Calculated properties

- the reaction CH2OH* → HCHO* + H* on Al/Rh-terminated RhAl(110): harmonic transition-state theory on RPBE//rev-vdW-DF2 log10 of the forward rate constant in s⁻¹ at 200 °C 8.6, log10 of the forward rate constant in s⁻¹ at 300 °C 9.3, log10 of the forward rate constant in s⁻¹ at 400 °C 9.8, log10 of the backward rate constant in site⁻¹ s⁻¹ at 300 °C and unit coverages 6.6
- InGaZnO4 in the amorphous state, O atom (of a hydroxyl; neighbours Ga at 2.02 Å (which has 6 O), In at 2.23 Å (5 O), In at 2.48 Å (5 O); H at 0.981 Å; 0.98 Å from the defect) at interstitial H (charge +1; as a hydroxyl; nearest metals In at 2.3 Å, Ga at 2.4 Å, In at 2.5 Å, Ga at 2.6 Å and Ga at 2.9 Å), convolved with a 1 eV broadening function, energies calibrated on the observed peak of ZnO: LAK with a full core hole on r2SCAN geometries (remark: not checked against measurements; a learned potential made the glass) O K-edge absorption cross section at the 1st of 2 peaks 1.78 Mb, peak absorption cross section at the oxygen K edge (2nd peak out of 2) 1.09 Mb
- cubic SeZn, substitutional La impurity at the Zn site (La_Zn): DFT-r2SCAN Bader charge on La for defect charge state q = +1 1.80 e
- vacuum-separated HfO2 (101) slab containing 6 cation planes and constructed from the tetragonal structure (space group P42/nmc), indices based on a 3.6 × 3.6 × 5.2 Å unit cell, no adsorbates, 2 Dy_Hf + 1 V_O per 45 Å² cell, dopants at the slab center: r2SCAN on r2SCAN+rVV10 geometries (remark: not checked against measurements; the doped film is only metastable) solution energy (taking up bixbyite Dy2O3 and giving off monoclinic HfO2) -0.219 eV per Dy, unsigned change in vacuum-level step relative to the undoped film 0.41 eV